Calculated properties

1. Cu2ZnSiTeSe3 (space group Cm), electrons: HSE06 + SOC Seebeck coefficient at 300 K and a carrier concentration of 1e+18 cm⁻³ -272 μV K⁻¹, Seebeck coefficient at 300 K and a carrier concentration of 1e+19 cm⁻³ -133 μV K⁻¹, Seebeck coefficient at 300 K and a carrier concentration of 1e+20 cm⁻³ -52 μV K⁻¹
2. ZrTe5 (space group Cm), holes: HSE06 + SOC Seebeck coefficient at 300 K and a carrier concentration of 1e+18 cm⁻³ 418 μV K⁻¹, Seebeck coefficient at 300 K and a carrier concentration of 1e+19 cm⁻³ 236 μV K⁻¹, Seebeck coefficient at 300 K and a carrier concentration of 1e+20 cm⁻³ 87 μV K⁻¹, Seebeck coefficient at 300 K and a carrier concentration of 1e+21 cm⁻³ 23 μV K⁻¹